DFT results

formula & space group & functional & lowest optical phonon at the zone centre (negative if imaginary) [cm⁻¹] \\
\hline
rhombohedral LiSnAs & R3̄m & rev-vdW-DF2 & 52.73 \\